the reaction Ru(C6H6)(chd)* → Ru(cyclo[CH2CHCHCHCHCH])(C6H6)* + H* on Ru(10-15) (chd: 1,3-cyclohexadiene) was studied in RPBE//rev-vdW-DF2 (remark: this method puts whole depositions too far uphill), where its ΔEr (each adsorbed species calculated separately) equals -2.05 eV.
Within optB88-vdW//rev-vdW-DF2, the reaction Al(C2H5)(EtCp)* → Al(C2H5)* + (EtCp)* on Al/Ir-terminated IrAl(110) (remark: this method puts whole depositions too far uphill) is found to have a ΔEr (each adsorbed species calculated separately) of -0.09 eV.
Within rev-vdW-DF2, the reaction SiF₂CH₃* → CH₃* + SiF₂* on Si-terminated MnP-type RhSi(011) (axes b < a < c) (remark: not checked against measurements) is found to have a ΔEr (each adsorbed species calculated separately) of -0.45 eV.
Within rev-vdW-DF2 on r2SCAN+rVV10 geometries, the reaction Si-H + HCl → Si-Cl + H2 of one molecule with one Si-H bond in hydrogenated amorphous silicon carbonitride (a-SiCN:H, 39 at.% H, Si₃₆N₂₂C₂₈H₅₄ cell) (local environment of one typical 1.5 Å bond: 1 H, 1 N and 2 C around the attacked Si, 1 Si on the leaving H) (remark: the same calculation in r2SCAN+rVV10 missed its lab check on reaction energies; the glass is a bond-switching model) is found to have an overall reaction energy from the separated molecule and glass to the reacted glass and gaseous by-product (negative if exothermic) of -1.05 eV.
Within r2SCAN+rVV10, the reaction HfCp(NMe2)3 → C11H22HfN3* + H* (by C-H scission; HfCp(NMe2)3 = (cyclopentadienyl)tris(dimethylamido)hafnium) at a full inhibitor layer of pyrrole (bound by pyrrole → C4H4N* + ½ H2; 4.7 per nm²) on bare W(110) surface (cell footprint 1.48 nm²) (remark: not checked against measurements; a product has no bond to the surface, and might desorb) is found to have an adsorbed-product state energy with respect to the isolated reactants of -0.18 eV.
CH₃CH(CH)OH* dissociation to CH₃C(CH)OH* + H* at the (111) surface of rhodium was studied in RPBE//rev-vdW-DF2 (remark: not checked against measurements), where its ΔEr (each adsorbed species calculated separately) equals -0.15 eV.
The reaction Si-N + HBr → Si-Br + H-N of one molecule with one Si-N bond in hydrogenated amorphous silicon nitride (SiN:H) with 20% H (modelled as Si44N62H26) (at one 1.79 Å bond picked for a low product and as typical, with the attacked Si bonded to 1 H and 3 N, and the leaving N to 1 H and 2 Si at angles of 109° and 136° to the bond) was studied in r2SCAN on r2SCAN+rVV10 geometries (remark: the same calculation in r2SCAN+rVV10 missed its lab check on reaction energies; the glass is a bond-switching model; the molecule falls apart with no barrier; includes a lasting rearrangement of the glass), where its energy of the product minus that of the free molecule plus the empty glass equals -0.90 eV.
The reaction [C6H6N]* + MoO2Cl2 → Cl* + [C6H6N]MoO2Cl at a full inhibitor layer of aniline (bound by aniline + OH* → C6H6N* + H2O; 2.7 per nm²) on amorphous MoO3 with 4.1 OH per nm² (a model of molybdenum's native oxide) (1.46 nm² cell) was studied in HSE06-D3(BJ)//r2SCAN+rVV10 (remark: not checked against measurements; one patch of a glass that a learned potential made), where its adsorbed-product state energy with respect to the isolated reactants equals -0.88 eV and its overall reaction energy, separated reactants to separated products equals 0.29 eV.
CCO* dissociation to C2* + O* at the (321) surface of molybdenum was studied in r2SCAN+rVV10//rev-vdW-DF2 (remark: not checked against measurements), where its ΔEr (each adsorbed species calculated separately) equals -1.78 eV.
Within r2SCAN+rVV10//rev-vdW-DF2, Al(CH₃)₂Cl₂(a) → Al(CH₃)₂Cl(a) + Cl(a) on RhAl(110)-Al/Rh (remark: this method puts whole depositions too far uphill) is found to have a ΔEr (each adsorbed species calculated separately) of -0.53 eV.
NH₂* dissociation to NH* + H* over the hexagonal MoSi₂(101̄1) surface with Si termination was studied in r2SCAN+rVV10//rev-vdW-DF2 (remark: not checked against measurements), where its ΔEr (each adsorbed species calculated separately) equals 0.20 eV.
Within optB88-vdW//rev-vdW-DF2, the dissociation of SiClN(C(CH₃)(NCH₃))(CH₃)* into SiN(C(CH₃)(NCH₃))(CH₃)* and Cl* on Ni-terminated δ-Ni₂Si(100) (cell axes b < a < c) (remark: not checked against measurements; the surface itself rearranges) is found to have a ΔEr (each adsorbed species calculated separately) of -0.10 eV.
the splitting of SiF₂CH₃* into CH₃* and SiF₂* on the CoSi₂(111) surface with silicon as the outermost layer was studied in RPBE//rev-vdW-DF2 (remark: not checked against measurements), where its ΔEr (each adsorbed species calculated separately) equals 0.23 eV.
cyclo[C(CHCH)CHCHCHCH]* → cyclo[C(CHC)CHCHCHCH]* + H* on Co(0001) was studied in optB88-vdW//rev-vdW-DF2 (remark: not checked against measurements), where its ΔEr (each adsorbed species calculated separately) equals -0.02 eV.
Within r2SCAN+rVV10, the reaction [C2H5O]* + MoO2Cl2 → Cl* + [C2H5O]MoO2Cl at a full inhibitor layer of ethanol (bound by EtOH + OH* → C2H5O* + H2O; 5.4 per nm²) on amorphous Al₂O₃ with 7.2 OH per 100 Å² of surface (cell footprint 1.11 nm²) (remark: not checked against measurements; one patch of a glass that a learned potential made; the slab has a lower form) is found to have an adsorbed-product state energy with respect to the isolated reactants of -0.77 eV.
the reaction cyclo[CCHCHCHCH]* → cyclo[CCHCCHCH]* + H* on N-terminated ε-TaN(10-11) was studied in RPBE//rev-vdW-DF2 (remark: not checked against measurements), where its ΔEr (each adsorbed species calculated separately) equals 0.44 eV.
Br atom transfer from adsorbed AlBr₂ to the Al-terminated Al₃Ta(110) surface, leaving AlBr* was studied in RPBE//rev-vdW-DF2 (remark: this method puts whole depositions too far uphill; the surface itself rearranges), where its ΔEr (each adsorbed species calculated separately) equals 0.45 eV.
Within PBE0-D3(BJ) on r2SCAN+rVV10 geometries, the reaction Si-N + H2 → Si-H + H-N of one molecule with one Si-N bond in silicon-rich hydrogenated amorphous silicon nitride (SiN:H) with 13% H (modelled as Si52N56H16) (at one 1.79 Å bond picked as typical, with the attacked Si bonded to 1 H, 2 N and 1 Si, and the leaving N to 3 Si at angles of 108° and 115° to the bond) (remark: the same calculation in r2SCAN+rVV10 missed its lab check on reaction energies; the glass is a bond-switching model) is found to have an energy of the product minus that of the free molecule plus the empty glass of 0.88 eV.
The reaction HfCl4 → HfCl3* + Cl* at a full inhibitor layer of ethanethiol (bound by EtSH → C2H5S* + ½ H2; 6.1 per nm²) on bare Cu(111) surface (cell footprint 1.48 nm²) was studied in rev-vdW-DF2//r2SCAN+rVV10 (remark: not checked against measurements; a product has no bond to the surface, and might desorb; includes a rearrangement of the surface; the inhibitors move aside, over an unknown barrier), where its adsorbed-product state energy with respect to the isolated reactants equals 0.14 eV.
The reaction HfCl4 → HfCl3* + Cl* (opening one of the surface's Si-O bonds) on α-cristobalite SiO2(101) with 4.9 Si-H per nm² (1.63 nm² cell) was studied in optB88-vdW//r2SCAN+rVV10 (remark: not checked against measurements), where its adsorbed-product state energy with respect to the isolated reactants equals 0.56 eV.
The reaction O-H* + HfCp(NMe2)3 → O-Hf(C5H5)(NMe2)2* + HNMe2 (HfCp(NMe2)3 = (cyclopentadienyl)tris(dimethylamido)hafnium) at a full inhibitor layer of (dimethylamino)trimethylsilane (bound by SiMe3(NMe2) + H* → SiC3H9* + C2H7N; 2.5 per nm²) on amorphous HfO₂ with 6.7 OH per 100 Å² of surface (cell footprint 1.19 nm²) was studied in rev-vdW-DF2//r2SCAN+rVV10 (remark: not checked against measurements; a surface atom is drawn up, over an unknown barrier; one patch of a glass that a learned potential made; other bonds change too; the separated products may be too high), where its overall reaction energy, separated reactants to separated products equals 0.22 eV.
Within RPBE//rev-vdW-DF2, the reaction CH3CH(CH2)CH3* → CH3C(CH2)CH3* + H* on Al/Ni-terminated NiAl(110) (remark: not checked against measurements) is found to have a ΔEr (each adsorbed species calculated separately) of -0.14 eV.
The reaction WF5* → WF4* + F* (further dissociation; following WF6 → WF5* + F*; the grafted W is bonded to three Ir of the surface) on Ir(111) clean surface (cell cross-section 1.02 nm² parallel to the surface) was studied in r2SCAN+rVV10 (remark: not checked against measurements), where its reaction energy equals 0.13 eV.
the reaction Ti(N(CH3)2)2Cl2* + Al(N(CH3)2)2* → Al(N(CH3)2)2Cl* + Ti(N(CH3)2)2Cl* on Al-terminated γ-TiAl(110) was studied in RPBE//rev-vdW-DF2 (remark: this method puts whole depositions too far uphill), where its ΔEr (each adsorbed species calculated separately) equals -0.19 eV.
The etch step *Ga + *AsH2 + HCl(g) → *Ga-Cl + AsH3(g) (HCl turning AsH2 into AsH3; once the site has reacted with 1 HCl) on GaAs(110), with one OH on each top Ga and one H on each top As (1.35 nm² cell) was studied in rev-vdW-DF2//r2SCAN+rVV10 (remark: not checked against measurements; a surface atom is also pulled from its site; the surface is metastable, as it has a lower form), where its overall reaction energy, separated reactants to separated products equals -0.08 eV and its reaction energy from the separated reactants to the adsorbed products, before desorption equals 0.00 eV.
The etch step *NbF3 + *F → NbF4(g) (the Nb is an adatom, and takes F from the terrace) on Nb(110) with 3.3 F per nm² on its terrace (1.23 nm² cell) was studied in r2SCAN+rVV10 (remark: not checked against measurements; the initial surface has a lower form; the open-shell product is less sure), where its overall reaction energy to the desorbed products equals 3.74 eV.
the reaction SiH3CH2CHCH2* → CH2CHCH2* + SiH3* on Si-terminated PtSi(011) (axes b < a < c) was studied in rev-vdW-DF2 (remark: not checked against measurements), where its ΔEr (each adsorbed species calculated separately) equals -0.53 eV.
Within RPBE//r2SCAN+rVV10, the reaction Cl* + H* → HCl(g) (recombinative desorption) at neighbouring atoms of two dimers in one row (Si-Cl and Ge-H) on otherwise uncovered silicon (001) surface with 2×1 periodicity (cell cross-section 2.36 nm² parallel to the surface) (remark: not checked against measurements; the reference surface relaxed to a lower form) is found to have a reaction energy with products at infinite separation of 1.51 eV.
The etch step *ReF + *F → ReF2(g) (the Re is an adatom, and takes F from the terrace) on Re(0001) with 1.0 F per nm² on its terrace (1.05 nm² cell) was studied in r2SCAN+rVV10 (remark: not checked against measurements), where its reaction energy to the adsorbed products, before desorption equals -0.02 eV.
Within RPBE//rev-vdW-DF2, the reaction Al(CH3CH(CH2)CH3)3* + Co(tmeda)Cl2* → Al(CH3CH(CH2)CH3)3Cl* + Co(tmeda)Cl* on Al/Co-terminated CoAl(110) (tmeda: tetramethylethylenediamine) (remark: this method puts whole depositions too far uphill; may include the slab's own magnetism) is found to have a ΔEr (each adsorbed species calculated separately) of -0.52 eV.
Within HSE06-D3(BJ)//r2SCAN+rVV10, the etch step (*N)2GeF2 + HF(g) + H2O(g) → (*N)GeF3···*NH + H2O(g) (HF adding across the Ge-N back bond, with H2O as the proton's relay; once the site has reacted with 1 HF; Ge in place of the reacting Si atom; the site also has a dative bond to *NH2) on NH₂/NH-terminated β-Si₃N₄(0001) (6.0 NH₂/nm², 6.0 NH/nm²) (computational cell spanning 1.50 nm² in the surface plane) (remark: not checked against measurements) is found to have an overall reaction energy (isolated reactants to isolated products) of -0.41 eV, an E(separated products) − E(separated reactants) at the best site found of -0.54 eV, a reaction energy from separated reactants to adsorbed products of -0.97 eV and an E_des of the gaseous product of 0.56 eV.
Within optB88-vdW//r2SCAN+rVV10, the reaction O-H* + MoCl5 → O-MoCl4* + HCl at a full inhibitor layer of aniline (bound by aniline + OH* → C6H6N* + H2O; 2.7 per nm²), less one molecule per cell, on amorphous TiO₂ with 4.1 OH per 100 Å² of surface (cell footprint 1.46 nm²) (remark: not checked against measurements; its electronic state is in doubt; one patch of a glass that a learned potential made) is found to have an overall reaction energy, separated reactants to separated products of -0.49 eV.